{"compound": "reaction Mo(acac)3(g) + 15/2 CH3CH(CH3)OH(g) → Mo(s) + 15/2 CH3C(CH3)O(g) + 2 CH3CHO(g) + 4 CO(g) + 7 CH4(g)", "system": "acac: acetylacetonate", "method": "ωB97M-V with measured sublimation enthalpies", "remark": "this method missed its lab check", "ΔH(298 K) of reaction [eV]": 3.34}
{"compound": "the reaction Ru(EtCp)2(g) + 5 H2(g) → Ru(s) + 7 C2H4(g)", "method": "CCSD(T) with measured sublimation enthalpies", "ΔH(298 K) of reaction [eV]": 2.69}